DFT results

Calculations on Ni3 Sc1 (space group Pm-3m) with PET-OMat-S (machine-learned potential) yield a volume per atom of 12.7 Å3/atom.
With DFT (PBEsol), we obtain for Al2 As1 P1 (space group R3m) (+0.5% uniaxial strain along [0001]) a volume per atom of 21.7 Å3/atom.